[r2SCAN] Tm₂Mn₃Si₅(101) slab (space group P4/mnc), outermost layer Tm₂Si₂, subsurface 2 Si: tensile surface stress averaged over directions = 0.8 N/m